{"compound": "Al3PtAu2 intermetallic", "space_group": "P4/mmm", "method": "MACE-MPA-0 (machine-learned potential)", "remark": "doubtful: it relaxed to a cell whose proportions differ from the given one's by over 8%", "cell volume per atom [Å^3/atom]": 15.7}
{"compound": "ScGe2 (scandium germanide)", "space_group": "Cmcm", "method": "r2SCAN", "N(E) within ~0.2 eV of EF [states/eV per atom]": 0.377}